Formula & Symmetry & Case & Method & Remark & Substitution energy [eV] \\
\hline
BaCa3Pd & Pm-3m & Ni substituting for Pd, 1 in 8 & r2SCAN+rVV10 & - & 1.53 \\
fergusonite LuNbO$_{4}$ & C2/c, monoclinic & silver dopant on a niobium site, 1/4 substitution & r2SCAN+D3(BJ)-ATM & - & 13.16 \\
silver indium tin sulfide AgIn$_{3}$Sn$_{2}$S$_{8}$ & R3m, rhombohedral & bismuth dopant on a tin site (6-fold site), 1/4 substitution & PET-OMAD-S (machine-learned potential) & - & -0.02 \\
Mg$_{2}$HfPd$_{9}$ intermetallic & P4/mmm, tetragonal & indium dopant on a magnesium site, 1/4 substitution & r2SCAN meta-GGA & - & -0.16 \\
ordered Hf$_{0.5}$Zr$_{0.5}$Fe$_{2}$ & F-43m, cubic & manganese dopant on an iron site, 1/16 substitution & r2SCAN meta-GGA & - & 0.08 \\
Mg$_{3}$ZrIr$_{4}$ intermetallic & P4/mmm, tetragonal & platinum dopant on an iridium site, 1/16 substitution & MS-B86bl & doubtful: it includes the strain energy of another functional's geometry & -1.10 \\
RhPdBi$_{4}$ intermetallic & P4/mmm, tetragonal & cadmium dopant on a bismuth site, 1/16 substitution & r2SCAN+rVV10+SOC & doubtful: it includes the strain energy of another functional's geometry & 0.10 \\
lithium yttrium scandium selenide Li$_{2}$YScSe$_{4}$ & P2/m, monoclinic & hafnium dopant on a scandium site, 1/4 substitution & TM & doubtful: it includes the strain energy of another functional's geometry & 1.41 \\
Ga$_{3}$AlN$_{3}$P & R3m, rhombohedral & carbon dopant on a nitrogen site, 1/12 substitution & PBEsol+D3(BJ) & doubtful: it includes the strain energy of another functional's geometry & 3.57 \\
rubidium sodium thorium oxide Rb$_{2}$Na$_{2}$ThO$_{4}$ & C2/m, monoclinic & lead dopant on a sodium site, 1/6 substitution & DFT-LDA & doubtful: it includes the strain energy of another functional's geometry & 1.59 \\
indium bismuth oxide In$_{2}$BiO$_{5}$ & C2/c, monoclinic & chlorine dopant on an oxygen site (next to 2 Bi and 2 In), 1/20 substitution & DFT (PBEsol) & - & 0.99 \\
iron aluminum germanide Fe$_{2}$AlGe & Fm-3m, cubic & cobalt dopant on an iron site, 1/16 substitution & DFT (PBEsol) & - & -0.40 \\
LiBaBi intermetallic & P6$_{3}$/mmc, hexagonal & sulfur dopant on a bismuth site, 1/8 substitution & WC & - & -0.86 \\
niobium sulfide NbS & P3m1, trigonal & silver dopant on a niobium site, 1/18 substitution & DFT (PBEsol) & - & 2.24 \\
PtAuAl4 & P4/mmm & Pb substituting for Al, 1 in 16 & PET-MAD-S 1.6 (machine-learned potential) & - & 1.56 \\
Nb$_{3}$Mo$_{5}$ intermetallic & Im-3m, cubic & titanium dopant on a niobium site, 1/12 substitution & DFT (PBEsol) & - & -0.13 \\
ordered In$_{0.5}$Ga$_{0.5}$N & Pm, monoclinic & zinc dopant on a gallium site (site 2 of 3), 1/6 substitution & PBEsol+D3(BJ) & doubtful: it includes the strain energy of another functional's geometry & 2.27 \\
indium aluminum carbide InAl$_{2}$C & P6$_{3}$/mmc, hexagonal & gallium dopant on an indium site, 1/8 substitution & r2SCAN meta-GGA & - & -0.07 \\
molybdenum phosphide Mo$_{8}$P$_{5}$ & Pm, monoclinic & arsenic dopant on a phosphorus site (site 3 of 5), 1/10 substitution & DFT (PBEsol) & - & 1.31 \\
sodium gold antimonide Na$_{2}$AuSb & Cmcm, orthorhombic & phosphorus dopant on an antimony site, 1/8 substitution & PET-OMat-S (machine-learned potential) & - & -0.01 \\
Pb$_{7}$S$_{2}$Te$_{5}$ & P-1, triclinic & sodium dopant on a lead site (next to 6 Te), 1/14 substitution & optB88-vdW & doubtful: it includes the strain energy of another functional's geometry & -0.41 \\
copper cadmium tin telluride Cu$_{2}$CdSnTe$_{4}$ & I-42m, tetragonal & indium dopant on a cadmium site, 1/4 substitution & DFT (PBEsol) & - & 0.38 \\
Y$_{2}$CS & P6$_{3}$/mmc, hexagonal & arsenic dopant on a carbon site, 1/8 substitution & r2SCAN+SOC & - & -1.43 \\
6H-ZnS & - & tellurium dopant on a zinc site (site 2 of 3), 1/24 substitution & DFT (PBEsol) & - & 3.87 \\